First-principles data

According to HSE06, PdTeO₃ (#11) (under biaxial strain of +1% in the (001) plane) has a computed bandgap of 2.17 eV.

At the HSE06 level, scandium monoselenide (ScSe) (#194) (remark: doubtful: it includes the strain energy of another functional's geometry) shows a formation energy of -1.79 eV/atom.

At the r²SCAN level, Cs₂PbZn₂S₄ (#12) shows a mean atomic volume of 27.9 A^3/atom.

According to PBEsol+SOC, RbCoSe₂ (#119) has a computed bandgap of 0.00 eV.

According to r²SCAN, tialite (aluminum titanate) (-2% [001] uniaxial strain) has a static dielectric constant κ of 12.8.

At the LDA level, α-ThSi2-type lanthanum digermanide shows a mean atomic volume of 22.9 A^3/atom.

According to TM, GaAlB₂N₄ (#8) (under biaxial strain of -2.4% in the (100) plane) (remark: doubtful: the cell isn't fully relaxed) has a computed bandgap of 3.62 eV.

According to r²SCAN, ordered CaS₀.₅Se₀.₅ (#123) (under biaxial strain of -0.75% in the (001) plane) has a strain energy of 1.371 meV per atom and an average in-plane stress (tensile positive) of -1.102 GPa.

According to r²SCAN+D3(BJ), InSbTe₃ (#160) (under +4.5% shear between [11̄00] and [0001]) has a lowest zone-centre optic mode frequency (negative when imaginary) of 28.00 cm⁻¹.

At the HSE06 level, La2GaAl2Ge (P-6m2) (+0.5% biaxial strain in the (0001) plane) shows an electronic DOS in a window of about ±0.2 eV centered on the Fermi energy of 0.363 states/eV per atom, a strain energy of 0.741 meV per atom and an average in-plane stress (tensile positive) of 0.933 GPa.

According to PBEsol, Rb₃TlCl₄ (#139) (under biaxial strain of +1.5% in the (100) plane) has a lowest zone-centre optic mode frequency (negative when imaginary) of -26.75 cm⁻¹, a mean clamped-ion dielectric constant of 2.835 and an orientationally averaged refractive index in the long-wavelength limit of 1.684.

At the r²SCAN level, Be₂Zn₂STe₃ (#115) (remark: without LO-TO splitting) shows a top zone-centre optical mode of 494 cm⁻¹.

According to PBEsol, ordered Mg₀.₅Zn₀.₅O (#12) (-2% [010] uniaxial strain) has a strain energy of 3.435 meV per atom and a uniaxial stress (tension positive) of -5.354 GPa.

At the PBEsol level, La₃In₂Ga (#164) (remark: without LO-TO splitting) shows a top zone-centre optical mode of 145 cm⁻¹.

At the HSE06 level, NbCoSi2 (P4/nmm) shows a lowest zone-centre optic mode frequency (negative when imaginary) of 147.0 cm⁻¹.

According to HSE06, MgRuGa (#47) (under biaxial strain of +2.4% in the (100) plane, other dimensions fixed) has an electronic DOS in a window of about ±0.2 eV centered on the Fermi energy of 0.390 states/eV per atom, a mean Fermi velocity ⟨vF⟩ of 6.492 10⁵ m/s, a strain energy of 14.18 meV per atom and an average in-plane stress (tensile positive) of 4.937 GPa.